Q: What does LAK on r²SCAN geometries give for a Ga atom (bonded to 4 O; to 5 O without the defect; 3.12 Å from the defect) at an O vacancy (charge +2; the missing O was bonded to 1 In, 1 Ga and 1 Zn; nearest metals Zn at 2.1 Å, In at 2.5 Å, Ga at 3.0 Å, Ga at 3.1 Å and Ga at 3.5 Å) in amorphous InGaZnO4 (cooled at 270 K/ps) (remark: such values missed their lab check; a learned potential made the glass; the sign means little, as η is near 1)?
A: The quadrupole interaction constant C_Q of the ⁷¹Ga nucleus is -19.6 MHz.

Q: What does LAK on r²SCAN geometries give for a Ga atom (bonded to 5 O; to 4 O without the defect; 3.58 Å from the defect) at an O vacancy (charge +2; the missing O was bonded to 2 In, 1 Ga and 1 Zn; nearest metals Ga at 2.1 Å, In at 2.3 Å, Zn at 2.5 Å, In at 2.7 Å and Ga at 3.6 Å) in amorphous In-Ga-Zn-O (In:Ga:Zn = 1:3:2) (remark: such values missed their lab check; a learned potential made the glass; includes a lasting rearrangement of the glass)?
A: The quadrupole interaction constant C_Q of the ⁷¹Ga nucleus is -18.8 MHz.

Q: What does LAK on r²SCAN geometries give for a Ga atom (bonded to 5 O at 1.87 to 2.00 Å) in Ga-Zn-O in the amorphous phase (Ga:Zn at. ratio 5:1) (pristine, quenched model 1) (remark: such values missed their lab check; a learned potential made the glass)?
A: The quadrupole interaction constant C_Q of the ⁷¹Ga nucleus is 10.8 MHz.

Task: estimate the LAK on r²SCAN geometries result for a Ga atom (bonded to 4 O at 1.84 to 1.88 Å) (the higher in coupling of 2 such) in In-Ga-O in the amorphous phase (In:Ga at. ratio 1:5) (pristine, quenched model 1) (remark: such values missed their lab check; a learned potential made the glass).
Answer: quadrupole interaction constant C_Q of the ⁷¹Ga nucleus 26.3 MHz

Q: What does r²SCAN give for a Ga atom (bonded to 4 O; 3.60 Å from the defect) at an O vacancy holding one H (charge -1; as H on metal; the missing O was bonded to 2 Ga and 2 Zn; nearest metals Ga at 1.1 Å, Ga at 1.7 Å, Zn at 2.5 Å, Ga at 3.2 Å and Zn at 3.4 Å) in amorphous Ga-Zn oxide (Ga:Zn = 2:1) (remark: such values missed their lab check; a learned potential made the glass; metals trap two of the electrons, and in HSE06 such forms are almost never as stable as charge +1; includes a lasting rearrangement of the glass)?
A: The quadrupole interaction constant C_Q of the ⁷¹Ga nucleus is 20.9 MHz and the asymmetry parameter η of the electric field gradient tensor is 0.14.

Task: estimate the LAK on r²SCAN geometries result for a Ga atom (bonded to 5 O; 2.16 Å from the defect) at an O vacancy (charge +2; the missing O was bonded to 3 Ga; nearest metals Ga at 2.2 Å, Ga at 2.3 Å, Ga at 2.7 Å, Ga at 3.3 Å and Ga at 3.8 Å) in amorphous Ga2O3 (remark: such values missed their lab check; a learned potential made the glass; the sign means little, as η is near 1).
Answer: quadrupole interaction constant C_Q of the ⁷¹Ga nucleus 6.5 MHz

Task: estimate the LAK on r²SCAN geometries result for a Ga atom (bonded to 4 O; 3.30 Å from the defect) (the higher in coupling of 2 such) at an O vacancy (charge 0; the missing O was bonded to 1 Ga and 3 Zn; nearest metals Zn at 1.5 Å, Ga at 1.7 Å, Zn at 1.8 Å, Zn at 2.5 Å and Ga at 3.3 Å) in Ga-Zn-O in the amorphous phase (Ga:Zn at. ratio 1:1) (remark: such values missed their lab check; a learned potential made the glass; the sign means little, as η is near 1).
Answer: quadrupole interaction constant C_Q of the ⁷¹Ga nucleus -19.9 MHz

Q: What does LAK on r²SCAN geometries give for a Ga atom (bonded to 5 O at 1.82 to 2.17 Å) in In-Ga-O in the amorphous phase (In:Ga at. ratio 1:1) (pristine, quenched model 2) (remark: such values missed their lab check; a learned potential made the glass)?
A: The quadrupole interaction constant C_Q of the ⁷¹Ga nucleus is -13.2 MHz.

Task: estimate the HSE06 on r²SCAN geometries result for a Ga atom (bonded to 4 O at 1.82 to 1.94 Å) in amorphous In-Ga-Zn-O (In:Ga:Zn = 1:4:1) (pristine, quenched model 2) (remark: such values missed their lab check; a learned potential made the glass).
Answer: quadrupole interaction constant C_Q of the ⁷¹Ga nucleus 25.1 MHz